Computed values

Task: estimate the LDA result for Ru3Mo2C2N3 [R3m] (16 GPa).
Answer: calculated energy band gap 0.00 eV

Task: estimate the HSE06+D3(BJ) result for SnSeTe [Immm] (4.5 GPa).
Answer: calculated energy band gap 0.00 eV

Task: estimate the HSE06 result for CaZrIrAl [F-43m].
Answer: calculated energy band gap 1.75 eV

Q: What does HSE06+D3(BJ) give for AsSe [P21/c] (2 GPa)?
A: The calculated energy band gap is 1.46 eV.
Experimentally, AsSe (amorphous) at ambient pressure has an optical gap of 1.55 eV (298 K, photon energy where absorption coefficient is about 8 cm-1, optical transmission).